We ran RPBE on rescaled rev-vdW-DF2 geometries on Si/Ti-terminated C54-TiSi2(131) with one Si atom 4.6 Å below the surface replaced by Sb (cell edges a₀ < b₀ < c₀) (remark: the same calculation in rev-vdW-DF2 missed its lab check on pure metals) and found that its Sb-on-Si defect formation energy E_f (chemical potentials: gas-phase SbH3 − 3/2 H2 for Sb, elemental solid for Si) is 0.12 eV.

We ran r2SCAN+rVV10 on the band of the bend of OH bonded to Hf and Zr (the higher in wavenumber of 2 such; one mode per cell) at the reacting site after the step O-H* + HfCl4 → O-HfCl3* + HCl on hydroxylated m-ZrO2(-111) with 4.5 bridging OH/nm² (1.3 nm² supercell) (remark: such values missed their lab check in r2SCAN+rVV10; the product may have lower forms) and found that its harmonic frequency is 769 cm^-1.

When a Co substitutional in diamond-cubic Ge (at the measured lattice, charge -2, spin 3/2, about Td symmetry, nucleus: Ge with 4 Ge at 2.44 to 2.46 Å, 10.11 Å from the atom with the most spin, mean of 12 alike) is calculated with PBEsol on HSE06 geometries (remark: the isotropic part lacks core polarization), the a_iso(⁷³Ge) is -1.75 MHz and the anisotropic ⁷³Ge hyperfine coupling constant b (A∥ = a + 2b) is -0.08 MHz.

When surface Ni(PF3)4 splitting into Ni(PF3)3 and PF3, all adsorbed, on Al/Ni-terminated NiAl(110) precovered with 11.0 H per nm² (1.64 nm² surface supercell) is calculated with RPBE//rev-vdW-DF2, the ETS − E(gas-phase reactant) is 1.56 eV and the transition-state energy relative to that on the clean surface, both referenced to the gas phase is -0.09 eV.

We ran DFT (r2SCAN) on a S-on-Sb substitution in zinc blende GaSb (charge +1, Td symmetry, atom: the defect's S, with 4 Ga as neighbours) and found that its on-site IFC along the stiffest principal axis (rest of the lattice fixed) is 4.78 eV/Å², its on-site force constant along the intermediate principal axis (all other atoms fixed) is 4.73 eV/Å² and its minimum principal value of the onsite force-constant tensor Φii (all other atoms clamped) is 4.69 eV/Å².

We ran DFT-PBEsol on the band of the rock of CH2 bonded to C and Ru (mixed with the bend of OH bonded to two Al; twist of CH2 bonded to C and Ru; the 3rd highest in wavenumber of 3 such; one mode per cell) at the reacting site after the step Ru(dmbd)(CO)3 → Ru(dmbd)(CO)2* + CO (dmbd = 2,3-dimethylbutadiene) on hydroxyl-terminated α-Al2O3(0001) (15.3 μ-OH/nm²) (1.4 nm² supercell) (remark: not checked against measurements; the product may have lower forms) and found that its IIR per cell (E ⊥ surface) is 0.7 km/mol.

We ran RPBE + harmonic transition-state theory on rescaled r2SCAN geometries and vibrations on N migration by the interstitial mechanism in Re in P63/mmc (in the fastest direction, along [001]) (remark: the same calculation in r2SCAN missed its lab check on diffusivities) and found that its log10 of the diffusion coefficient in m²/s at 100 °C is -30.3, its log10 of the diffusion coefficient in m²/s at 400 °C is -19.1, its log10 of the diffusion coefficient in m²/s at 800 °C is -13.9, its effective activation energy of diffusivity, −kB d(ln D)/d(1/T), at 400 °C is 1.87 eV and its log₁₀ of the diffusivity prefactor in m²/s at 400 °C is -5.2.

When Os on Hf's site in monoclinic HfO2 in P21/c (charge +1, spin 3/2, about C1 symmetry, nucleus: O with 1 Os at 2.05 Å and 3 Hf at 2.18 to 2.33 Å, 2.05 Å from the atom with the most spin) is calculated with r2SCAN on HSE06 geometries, the ¹⁷O quadrupole coupling constant is -3.33 MHz and the ∫(ρ↑ − ρ↓) dV over the atom's Voronoi cell is 0.098 electrons.

When an I atom (bonded to Ti of the surface) of reacted SiH2I2 (split into H2ISi (on O and Ti) and I (on Ti)) on clean anatase TiO2(101) (0.86 nm⁻² coverage) is calculated with r2SCAN ΔSCF on r2SCAN+rVV10 geometries (remark: its lab check passed, but had no case like this; other products may be lower), the EB(I 3d5/2) (adsorbate-free surface E_vac = 0, calibrated to one experimental line) is 623.88 eV.

We ran r2SCAN + T-matrix on a Cl interstitial defect in diamond (C) (net charge -1 e) (remark: not checked against measurements) and found that its lowest frequency of resonant phonon scattering, identified from phase shifts, sharp or broad is 7.8 THz.

When the third intermediate in the aqueous cleavage of the Si-N bond of Si(NHSiH3)2(NH2)-NHSiH3 (a cluster model of silicon nitride) by HF2⁻ (3 further explicit waters, etchant at 1 mol/L, associative path; at this point: adduct) is calculated with ωB97M-V/SMD//B3LYP-D4, the Si-N Wiberg bond order (bond to the leaving group) is 0.55.

When interfacial Mg in the Ir(111)/Ta-TaN(0001) coincidence interface (Ta-terminated TaN, WC structure type) (one impurity atom per 1.02 nm², near-coincidence match of 16:13 surface cells, in-plane rotation 13.9°, misfit accommodated by straining TaN 2.7% and 2.7%) is calculated with RPBE (remark: not checked against measurements; an idealized interface, with no sites tried inside the TaN), the min E_seg vs. substitutional solute in bulk Ir (E_seg < 0: segregation favored) is -0.20 eV.

We ran G0W0@ωB97X-D3(BJ)//ωB97X-D3(BJ) on gaseous IrF2Cl (name: chlorodifluoroiridium) (remark: not checked against measurements) and found that its binding energy of occupied level 19, counted from the highest, with levels of like energy grouped is 17.4 eV, its binding energy of occupied level 20, counted from the highest, with levels of like energy grouped is 18.0 eV, its binding energy of occupied level 21, counted from the highest, with levels of like energy grouped is 18.4 eV, its binding energy of occupied level 22, counted from the highest, with levels of like energy grouped is 25.6 eV, its binding energy of occupied level 23, counted from the highest, with levels of like energy grouped is 36.6 eV and its binding energy of occupied level 24, counted from the highest, with levels of like energy grouped is 37.3 eV.

When an O atom (bonded to 3 In; 2.60 Å from the defect) at interstitial H (charge -1; as a hydroxyl; nearest metals Ga at 2.3 Å, Zn at 2.5 Å, Zn at 2.8 Å, Ga at 2.9 Å and In at 2.9 Å) in a-In–Ga–Zn–O with cation ratio In:Ga:Zn = 2:3:1 is calculated with HSE06 on r2SCAN geometries (remark: such values missed their lab check; a learned potential made the glass; it may ionize in a larger cell; metals trap two of the electrons, and in HSE06 such forms are almost never as stable as charge +1), the nuclear quadrupole coupling constant C_Q of ¹⁷O is 3.99 MHz.

We ran RPBE//rev-vdW-DF2 on the reaction Ru(cymene)(tmm)* → Ru(cymene)* + tmm* on Ru(0001) precovered with 1.9 tmm per nm² (1.59 nm² cell, cymene: p-cymene, tmm: trimethylenemethane) (remark: the clean surface's value is doubtful; only an estimate, as no saddle converged; it binds differently on the clean surface) and found that its transition-state energy relative to that on the clean surface, both referenced to the gas phase is 1.77 eV.

When the reaction Si-O + HF → Si-F + H-O of one molecule with one Si-O bond in amorphous Y2Si2O7 (mean over 2 typical bonds) is calculated with rev-vdW-DF2 on r2SCAN+rVV10 geometries (remark: barely checked against measurements; a learned potential made the glass; probably about 0.2 eV too low, to judge by coupled cluster on molecules; the search is unsure in glasses with a metal; many such bonds gave no path; at some sites a higher saddle may lie on the way; at some sites the H passes by way of another atom), the barrier height ΔE‡ relative to the infinitely separated molecule and glass is 1.30 eV.

When vacancy-compensated In-doped Pca2₁ HfO2, In on 6.25% of cation sites and vacancies on 1.56% of O sites ((111) film, +2% biaxial strain, one Hf30In2O63 SQS, lowest-barrier unconstrained switching path found, 32 f.u.) is calculated with DFT (r2SCAN) (remark: not checked against measurements), the barrier height for polarization switching is 28.7 meV per formula unit.

When a La-on-Zr substitution next to a N-on-O substitution in zircon (O4SiZr) (charge 0, spin 1, about Cs symmetry, nucleus: Zr with 7 O at 2.05 to 2.30 Å and 1 N at 2.29 Å, 2.29 Å from the atom with the most spin) is calculated with hybrid DFT (HSE06) (remark: the ground state is unsure; the isotropic part is numerically unsure by about 3 MHz; the isotropic part lacks core polarization), the ⁹¹Zr isotropic hyperfine coupling constant is 9.95 MHz.

When adsorbed NiCl2 + adsorbed H → adsorbed NiCl + adsorbed HCl on Al-terminated Ni2Al3(10-11) is calculated with harmonic transition-state theory on rev-vdW-DF2 (remark: this method missed its lab check on barriers; the saddle is only one stage's, and another may be higher; DFT didn't follow the whole path), the log10 of the forward rate constant in s⁻¹ at 200 °C, per site at unit coverages is -8.7, the log10 of the forward rate constant in s⁻¹ at 300 °C, per site at unit coverages is -4.8, the log10 of the forward rate constant in s⁻¹ at 400 °C, per site at unit coverages is -2.0 and the log10 of the site-normalized backward rate constant in s⁻¹ at unit coverages, 300 °C is 11.4.

When N on O's site in amorphous Ga-Zn oxide (Ga:Zn = 5:1) (at an O site originally bonded to Ga at 1.81 Å, Ga at 1.92 Å, Zn at 2.02 Å) is calculated with HISS (remark: a learned potential made the glass; not checked against measurements, and a related check on crystals missed; one site in one model), the ΔE for filling V_O with ½N2 (q = 0 → -1, EF = E_CBM, negative if favorable) is -0.92 eV and the ΔE for filling V_O with ½N2 (q = +2 → -1, EF = E_CBM, negative if favorable) is -3.14 eV.

We ran r2SCAN+rVV10 on a surface N atom (bonded to 2 Si, and to Si of the adsorbate; 0.2 Å below the adsorbate-free surface's top heavy atom) beside reacted SiF4 (split into F3Si (on N and Si) and F (on Si)) on bare (0001)-oriented β-Si3N4 surface (0.67 nm⁻² coverage) (remark: the surface is metastable, as it has a lower form; other products may be lower) and found that its min. N-Si bond distance is 1.75 Å, its longest N–Si bond length is 1.78 Å and its distance from surface N to the bonded Si atom of the adsorbate is 1.67 Å.

When one triplet O2 molecule in amorphous Na2Si2O5 (at one cell's lowest site, centred 2.32 Å from the nearest atom of the undisturbed glass, closest contact O to Na 2.45 Å) is calculated with r2SCAN+rVV10 (remark: not checked against measurements; a learned potential made the glass; the search can miss sites where the gas takes an electron or reacts), the gas insertion energy E_ins (w.r.t. the free gas, negative for binding) is -0.02 eV and the ZPE correction to the solution energy is 0.04 eV.

We ran hybrid DFT (HSE06) on an O vacancy with added NH near the interface of amorphous Al2O3 on ZnO(11-20) (0.5 Å into the amorphous Al2O3 from interface 1) (remark: one site in one model; a lower structure may be missing; not checked against measurements) and found that its binding energy (positive if bound) relative to a free NH radical, Fermi level at the CBM of ZnO is 4.06 eV.

When the recoil ejection of CuI from the surface of initially bare Cu(111), then modified (added I: 6.1 per nm²) (kick along the outward normal to the group CuI as a whole with ligands that it shared with its neighbours, which has 9 Cu-Cu and 2 I-Cu bonds to the surface and whose Cu lies 2.22 Å below the highest atom, 0.66 nm² cell at 0 K, one trajectory after a recoil of 5.973 eV) is calculated with r2SCAN molecular dynamics, the net spin moment inside the atomic spheres of the CuI at 187.26 fs is 0.00 μ_B, the net spin moment inside the atomic spheres of the CuI at 229.11 fs is 0.00 μ_B, the net spin moment inside the atomic spheres of the CuI at 264.98 fs is 0.00 μ_B, the net spin moment inside the atomic spheres of the CuI at 312.81 fs is 0.00 μ_B, the net spin moment inside the atomic spheres of the CuI at 366.62 fs is 0.00 μ_B and the net spin moment inside the atomic spheres of the CuI at 438.37 fs is 0.00 μ_B.